Computed values

With DFT-r2SCAN, we obtain for orthorhombic Ti₃Nb₂B₆ in Cmmm, #65 a theoretical density of 5.77 g/cm3, an E_hull (compound itself excluded from the hull) of 0 meV atom⁻¹, an E_coh per atom of 6.77 eV per atom and a N(E_F) of 0.30 per eV per atom.
Calculations on half-Heusler MgAgSb with r²SCANh yield a theoretical density of 6.15 g/cm3 and an E_hull (compound itself excluded from the hull) of 13 meV atom⁻¹.
Calculations on orthorhombic MgTi₃N₄ in Cmmm, #65 with DFT-r2SCAN yield a theoretical density of 4.88 g/cm3, an E_hull (compound itself excluded from the hull) of -2 meV atom⁻¹, an E_coh per atom of 6.13 eV per atom and a N(E_F) of 0.31 per eV per atom.
Calculations on monoclinic LaNb(PO₄)₂(SO₄) in Cc, #9 with r²SCAN+rVV10 yield a theoretical density of 3.23 g/cm3, an E_hull (compound itself excluded from the hull) of 77 meV atom⁻¹ and an E_coh per atom of 5.80 eV per atom.
Calculations on HgZn2Se3 in Cc with r²SCAN+D4 yield a theoretical density of 6.43 g/cm3 and an E_hull (compound itself excluded from the hull) of 13 meV atom⁻¹.
With HSEsol, we obtain for Pb7BeGa16Te16Se16 in P1 a theoretical density of 6.08 g/cm3 and an E_hull (compound itself excluded from the hull) of 56 meV atom⁻¹.
With r²SCAN+rVV10, we obtain for monoclinic SbAsSe₃ in P2₁/c, #14 a theoretical density of 5.23 g/cm3, an E_hull (compound itself excluded from the hull) of 19 meV atom⁻¹ and an E_coh per atom of 2.99 eV per atom.
With DFT-r2SCAN, we obtain for triclinic AgGe₂Si₂₁O₄₈ in P1, #1 a theoretical density of 2.93 g/cm3 and an E_coh per atom of 6.13 eV per atom.
With DFT-r2SCAN, we obtain for MAX-phase V₂GaC a theoretical density of 6.48 g/cm3, an E_hull (compound itself excluded from the hull) of -59 meV atom⁻¹, an E_coh per atom of 5.54 eV per atom and a N(E_F) of 0.58 per eV per atom. In the lab, V2GaC (P63/mmc) shows a density of 6.39 g/cm³ (theoretical density from lattice parameters).
With DFT-r2SCAN, we obtain for tetragonal Zr₂NbGe₂ in P4/mbm, #127 a theoretical density of 7.55 g/cm3, an E_hull (compound itself excluded from the hull) of 17 meV atom⁻¹, an E_coh per atom of 5.95 eV per atom and a N(E_F) of 0.38 per eV per atom.
With DFT-PBEsol, we obtain for tetragonal V₂Pt₃ in I4/mmm, #139 a theoretical density of 16.28 g/cm3, an E_hull (compound itself excluded from the hull) of 13 meV atom⁻¹ and a N(E_F) of 0.66 per eV per atom.
With DFT-r2SCAN, we obtain for monoclinic Y₂PtGe in P2₁/m, #11 a theoretical density of 8.09 g/cm3, an E_hull (compound itself excluded from the hull) of -13 meV atom⁻¹, an E_coh per atom of 5.64 eV per atom and a N(E_F) of 0.18 per eV per atom.
With DFT-r2SCAN, we obtain for monoclinic MgVSi₂O₆ in C2/c, #15 a theoretical density of 3.43 g/cm3, an E_hull (compound itself excluded from the hull) of 30 meV atom⁻¹ and an E_coh per atom of 6.13 eV per atom.
With DFT-r2SCAN, we obtain for Fe3In2 in R-3m a theoretical density of 8.08 g/cm3, an E_hull (compound itself excluded from the hull) of 119 meV atom⁻¹, an E_coh per atom of 3.64 eV per atom and a N(E_F) of 0.67 per eV per atom.
With DFT-r2SCAN, we obtain for rhombohedral MgZr₃₆C₂₄ in R3̄, #148 (spin-restricted) a theoretical density of 6.17 g/cm3, an E_coh per atom of 7.15 eV per atom and a N(E_F) of 0.475 per eV per atom.
With DFT-r2SCAN, we obtain for Ti2TaTl in P4/mmm (no spin) a theoretical density of 10.81 g/cm3, an E_coh per atom of 4.89 eV per atom and a N(E_F) of 0.846 per eV per atom.
With DFT-r2SCAN, we obtain for orthorhombic BaPbTi₂O₆ in Amm2, #38 a theoretical density of 6.83 g/cm3, an E_hull (compound itself excluded from the hull) of 3 meV atom⁻¹ and an E_coh per atom of 6.10 eV per atom.
With r²SCAN+rVV10, we obtain for monoclinic Ag₂CdGeTeSe₃ in Cm, #8 a theoretical density of 5.82 g/cm3, an E_hull (compound itself excluded from the hull) of 37 meV atom⁻¹ and an E_coh per atom of 3.07 eV per atom.
With DFT-r2SCAN, we obtain for tetragonal ZrTi₂Te in I4̄, #82 a theoretical density of 6.50 g/cm3, an E_hull (compound itself excluded from the hull) of 79 meV atom⁻¹, an E_coh per atom of 4.77 eV per atom and a N(E_F) of 0.80 per eV per atom.
Calculations on orthorhombic Cu₂CdSnSe₂S₂ in Fmm2, #42 with DFT-r2SCAN yield a theoretical density of 5.29 g/cm3, an E_hull (compound itself excluded from the hull) of 21 meV atom⁻¹ and an E_coh per atom of 3.36 eV per atom.
With DFT-r2SCAN, we obtain for monoclinic ZrW₂O₈ in C2/c, #15 a theoretical density of 6.84 g/cm3, an E_hull (compound itself excluded from the hull) of 30 meV atom⁻¹ and an E_coh per atom of 6.70 eV per atom. Experiment gives ZrW2O8 (P213) a density of 5.08 g/cm³.
Calculations on monoclinic Ni₂CoSe₄ in C2/m, #12 with DFT-r2SCAN yield a theoretical density of 7.00 g/cm3, an E_hull (compound itself excluded from the hull) of 69 meV atom⁻¹, an E_coh per atom of 3.76 eV per atom and a N(E_F) of 0.37 per eV per atom.
With r²SCAN+U, we obtain for Li2Ni4Si4O13 in P-1 a theoretical density of 4.03 g/cm3 and an E_hull (compound itself excluded from the hull) of 32 meV atom⁻¹.
With r²SCAN+rVV10, we obtain for rhombohedral InAsTe₃ in R3m, #160 a theoretical density of 5.84 g/cm3, an E_hull (compound itself excluded from the hull) of 62 meV atom⁻¹ and an E_coh per atom of 2.80 eV per atom.